With r2SCAN+rVV10, we obtain for initially bare CoSi2(111), ending in a Si-Co-Si trilayer, after adsorbing 16.4 H per nm² (1.10 nm² slab cell) (remark: from a provisional projection) a mean H-Co ICOHP (added H bonded to 1 Co and 1 Si) of -1.59 eV, a mean H-Co bond order ICOBI (added H bonded to 1 Co and 1 Si) of 0.23, a mean H-Si ICOHP (added H bonded to 1 Co and 1 Si) of -3.94 eV and a mean H-Si bond order ICOBI (added H bonded to 1 Co and 1 Si) of 0.49.